Simulation summary

Calculations on titanium disilicide [Cmcm] (0.2 at.% Ti-rich) with r2SCAN + dilute-defect thermodynamics (remark: this method missed its lab check on diffusion in compounds) yield an effective activation energy for diffusion via Si vacancies along the b axis at 300 °C (formation + migration) of 1.83 eV and an effective activation energy for diffusion via Si interstitials along the b axis at 300 °C (formation + migration) of 6.54 eV.
With ωB97M-V//ωB97X-D3(BJ), we obtain for gaseous MoH6 (name: molybdenum hexahydride) (remark: not checked against measurements) a vertical ionization energy of 10.63 eV, an IE_ad (rearranged cation structure) of 7.38 eV, an electron affinity at the fixed neutral geometry of 0.75 eV, an EA (adiabatic) of 1.54 eV and a VDE of the anion of 2.60 eV.
With r2SCAN on HSE06 geometries, we obtain for the Sn$_{\mathrm{Ga}}$–O$_{\mathrm{i}}$ complex in IGZO [P2/m] (Ga and Zn ordered in rows, charge 0, spin 1/2, about C1 symmetry, nucleus: O with 1 Ga at 1.84 Å, 2 Zn at 2.14 to 2.15 Å and 1 In at 2.38 Å, with the most spin) (remark: this charge is never the stable one; in a test radical the isotropic part was over 25% off the all-electron value) an isotropic hyperfine interaction with the oxygen-17 nucleus of -100 MHz and a uniaxial hyperfine constant b of the oxygen-17 nucleus (A∥ = a + 2b) of -82.5 MHz.
With ωB97M-V/SMD//B3LYP-D4, we obtain for the aqueous cleavage of the Ta-O bond of TaO(OH)2-OTaO(OH)2 (a cluster model of Ta2O5) by acid hydrolysis with H3O⁺ (2 further explicit waters, etchant at 1 mol/L, hydrolysis) (remark: this method missed its lab check; the metal has fewer neighbors than in many solids, so may react far more easily than its film; the metal may hold too few waters; ωB97M-V's barriers on metals are below measured ones; forms with a further bridge, which can be much lower, were left out) an effective activation Gibbs energy at 25 °C (maximum rise above the lowest preceding minimum, reactants included) of 68.5 kJ mol⁻¹ and a base-10 logarithm of the per-bond Eyring rate in s⁻¹ at 25 °C and an etchant concentration of 1 mol L⁻¹ of 0.8.
Calculations on N$_{2}$ on the (111) surface of molybdenum with r2SCAN+rVV10//rev-vdW-DF2 (remark: the same calculation in rev-vdW-DF2 missed its lab check on binding energies) yield an adsorption free energy in the harmonic approximation at 200 °C and 10 Pa of -0.38 eV, an adsorption free energy in the harmonic approximation at 300 °C and 10 Pa of -0.14 eV and an adsorption free energy in the harmonic approximation at 400 °C and 10 Pa of 0.11 eV.
With ωB97M-V//ωB97X-D3(BJ), we obtain for the gas-phase dissociation NiPr⁻ → iPr⁻ + N (parent molecule: isopropylnitrene) (remark: not checked against measurements) a dissociation energy D_0 of 3.69 eV.
Calculations on a Bi$_{\mathrm{Hf}}$ center in ordered Hf$_{0.5}$Zr$_{0.5}$O$_{2}$ [Cmmm] with DFT-HSE06 (remark: spin-orbit coupling matters here, and is left out; the host's gap may be too narrow; this method missed its lab check) yield a (+/−) CTL above the VBM of 2.03 eV and a (+/−) CTL below the CBM of 3.29 eV.
With r2SCAN-D4//rev-vdW-DF2, we obtain for gaseous Ga2(C4H7O3)2(Me)4 in the saturated vapor over solid Ga2(C4H7O3)2(Me)4 (C4H7O3 has SMILES COC(=O)C(C)[O-]) (molecular solid crystallizing in P21/c, primitive cell containing 2 formula units) (remark: the same calculation in rev-vdW-DF2 missed its lab check on differences between like compounds; melting and decomposition are ignored; this method overstates metal-organics' vapor pressures, on average over tenfold) a mole fraction in the saturated vapor at a total pressure of 1 Torr of 0.97.
Calculations on N replacing one Se atom in isolated 1L puckered GeSe with rev-vdW-DF2 (remark: a carrier spreads over the cell; a lower bound, as the guest's own compounds aren't counted; not checked against measurements) yield an E$_{f}$ (q = 0, Ge-rich, μ_N from N$_{2}$ gas) of 1.35 eV and an E$_{f}$ (q = 0, Se-rich, μ_N from N$_{2}$ gas) of 1.64 eV.
Calculations on O-covered Al(100) at a coverage of 18.9 O atoms/nm², starting from the clean surface (cell area 1.27 nm²) with r2SCAN+rVV10 (remark: a rebuilt layer, which a real surface needn't reach; from a provisional projection) yield an average ICOHP of the O-Al bonds for added O coordinated to 3 Al of -5.52 eV and a mean ICOBI per O–Al bond, added O with 3 Al neighbors of 0.52.
With r2SCAN+rVV10, we obtain for the reaction HfCp(NMe2)3 → C11H22HfN3* + H* (by C-H scission; HfCp(NMe2)3 = (cyclopentadienyl)tris(dimethylamido)hafnium) at a full inhibitor layer of trimethylamine (bound by NMe3 → C3H8N* + ½ H2; 3.2 per nm²), less one molecule per cell, on clean Ru(0001) (supercell area of 1.57 nm²) (remark: not checked against measurements) a saddle-point energy relative to the isolated reactants of -0.55 eV, an activation barrier from the adsorbed state of 0.53 eV, an increase in TS energy caused by the inhibitor, relative to the uninhibited surface, each at its best site of 2.51 eV and a reaction energy from the separated reactants to the adsorbed products of -1.24 eV.
With HSE06 (relaxed in HSE06), we obtain for F occupying the oxygen site in amorphous 1:2:1 In-Ga-Zn oxide (site-averaged, E$_{F}$ at the CBM, relative to ½F$_{2}$ and ½O$_{2}$) (remark: a learned potential made the glass; not checked against measurements; some of its traps are shallow in r2SCAN, and may ionise in a larger cell) an E$_{form}$, charge state -1 of 0.26 eV.
With DFT (LDA), we obtain for Co at the [1$\bar{1}$0]-tilt Σ11 (332) symmetric grain boundary in fcc Cu (on Cu sites, solute coverage 3.34 atoms/nm²) (remark: the solute's site lies off the boundary plane) a magnetic moment of the Co solute of 1.30 Bohr magnetons.
Calculations on gaseous BiI2 (name: bismuth diiodide) with B2GP-PLYP-D3(BJ)//ωB97X-D3(BJ) (remark: not checked against measurements) yield a vertical ionization energy of 7.57 eV, an adiabatic ionization energy (AIE) of 7.65 eV and an EA (adiabatic) of 2.51 eV.
With r2SCAN+rVV10, we obtain for one CH4 molecule in low-density a-SiO$_{2}$ (at the migration bottleneck of one glass model, inside a ring with 10 Si and 10 O members, centred 2.07 Å from the nearest atom before gas insertion, tightest contact 2.31 Å from guest H to host O) (remark: not checked against measurements; the glass is a bond-switching model) an E$_{a}$ for permeation (highest transition state on the easiest route through the glass vs. the free gas) of 0.86 eV, an overall diffusion barrier along the optimal minimum-energy path (MEP) through the glass, referenced to the lowest-energy site of 1.13 eV and a permeation-barrier zero-point correction ΔE$_{ZPE}$ of 0.11 eV.
With rev-vdW-DF2, we obtain for Cl adsorbed on Al/Ni-terminated NiAl(110) (1.4 × 10¹⁴ Cl atoms/cm², lowest-energy position) a Δz of Cl from the topmost clean-surface atoms (positive outward) of 1.74 Å, a nearest-neighbor Cl–Al distance of 2.32 Å, a nearest-neighbor Cl–Ni distance of 2.48 Å and a q$_{Bader}$(Cl) of -0.69 e.
Calculations on the reaction H* + H* → H2(g) (recombinative desorption) at two neighbouring top atoms (C-H and C-H) on H-covered diamond(111) (0.88 nm² cell) with HSE06-D3(BJ)//r2SCAN+rVV10 (remark: not checked against measurements) yield a reaction energy to the separated products of 4.38 eV.
Calculations on wurtzite GaN with 4.17% Ca and 4.17% Si on the cation sublattice (fully relaxed Ga$_{44}$Ca$_{2}$Si$_{2}$N$_{48}$ supercell, one special quasi-random structure) with r2SCAN+rVV10 (remark: not checked against measurements) yield a square of the thickness-mode electromechanical coupling factor k$_{t}$ of 1.8 %.
Calculations on O-doped wurtzite GaN with O on 6.25% of anion sites and charge-compensating vacancies on 2.08% of cation sites (zero stress, Ga$_{47}$N$_{45}$O$_{3}$ supercell, lowest-energy unconstrained polarization switching path found for 48 formula units) with DFT-PBEsol (remark: not checked against measurements) yield an energy barrier to polarisation reversal, ΔE$_{b}$ of 104.7 meV per formula unit.
Calculations on the etch step *HfF5 + *O + HF(g) + HF(g) → *HfF5-F + *O-H + HF(g) (HF splitting its H-F bond over HfF5 and O, with a second HF as the proton's relay) on amorphous HfO$_{2}$ with 6.7 F/nm² (at a site where one Hf atom starts bonded to F at 1.89, F at 2.06, F at 2.09, F at 2.15, F at 2.16, O at 1.96 Å, 1.19 nm² cell) with ωB97M-V//r2SCAN+rVV10 (remark: not checked against measurements; a better way to the gas may need less; one patch of a glass that a learned potential made; one site of one small amorphous model; the surface is metastable, as it has a lower form) yield an E$_{des}$ of the gaseous product of 0.85 eV.
With optB88-vdW//rev-vdW-DF2, we obtain for CH$_{3}$C(CH$_{3}$)O on the (110) surface of tungsten (remark: the same calculation in rev-vdW-DF2 missed its lab check) a binding energy to the surface (negative if bound) of -1.97 eV and a formation energy referenced to gas-phase CH$_{4}$, H$_{2}$O and H$_{2}$ of 0.85 eV.
Calculations on a Si$_{\mathrm{Zr}}$ center in monoclinic zirconia (spin magnetic moments of 1 and 0 μB in charge states +1 and 0, respectively, metastable in charge state +1) with HISS (remark: the host also self-traps holes; such values missed their lab check) yield a vertical absorption energy for exciting a valence band electron to the defect at charge +1 of 2.81 eV.
With CCSD(T)//PBE0-D3(BJ), we obtain for the gas-phase reaction TaCl4(NH2) → TaCl3(NH2) + Cl a bond strength as the dissociation enthalpy at T = 298 K of 379.3 kJ mol⁻¹.
With DFT-HSE06, we obtain for N occupying the oxygen site in amorphous 2:1:3 In-Ga-Zn oxide (remark: a learned potential made the glass; not checked against measurements, and a related check on crystals missed; a single hole may be bound too weakly) a standard deviation of the (+1/0) charge transition level over sites of 0.34 eV, a standard deviation of the (0/-1) charge transition level over sites of 0.43 eV, a standard deviation over sites of the (+1/0) transition level above the valence band maximum of 0.31 eV and a standard deviation over sites of the (0/-1) transition level above the valence band maximum of 0.40 eV.